HfSe3 (space group P21/m), uniaxial strain ∥ [010]: -1.5%
functional: HSE06+D3
calculated E_gap: 0.9 eV
expt.: unstrained HfSe3 (ZrSe3 type, P21/m): optical gap = 1.02 eV (diffuse reflectance spectroscopy)

K2AgAuS2 (space group P-6m2)
functional: r2SCAN
remark: doubtful: the cell is unstable against strain in DFT
elastic stiffness constant C11: -12.96 GPa
elastic stiffness constant C12: 164.6 GPa
elastic stiffness constant C13: 15.65 GPa
elastic stiffness constant C33: 41.04 GPa
elastic stiffness constant C44: 16.02 GPa